Calculations on Y adatom on free-standing 1H-MoS<sub>2</sub> monolayer with a MoS_6 vacancy, one Mo removed with all six nearest S with r2SCAN+rVV10 (remark: not checked against measurements; the empty opening is metastable; leaving the opening costs more) yield a penetration barrier through the sheet from the landing site of 0.92 eV. Calculations on one Al atom on free-standing monolayer 1T-TiS2 with one S vacancy in the upper face with HSE06+rVV10 on r2SCAN+rVV10 geometries (remark: not checked against measurements) yield a crossing barrier from the upper face to the lower face, with the landed adatom as initial state of 1.48 eV and an out-of-plane diffusion barrier across the sheet from the bottom side, from the landing site of 1.57 eV. With RPBE on r2SCAN+rVV10 geometries, we obtain for Ru/1H-MoTe<sub>2</sub> monolayer with one upper-face Te monovacancy (one Ru atom, no substrate) (remark: not checked against measurements; from below, a trap on the path costs more to leave) a crossing barrier from the upper face to the lower face, with the landed adatom as initial state of 2.89 eV and an out-of-plane diffusion barrier across the sheet from the bottom side, from the landing site of 0.14 eV. With HSE06+rVV10 on r2SCAN+rVV10 geometries, we obtain for single Mo atom on freestanding monolayer h-BN with one N vacancy (remark: not checked against measurements; assumes that the spin changes freely) a crossing barrier from the upper face to the lower face, with the landed adatom as initial state of 3.30 eV and an out-of-plane diffusion barrier across the sheet from the bottom side, from the landing site of 3.30 eV.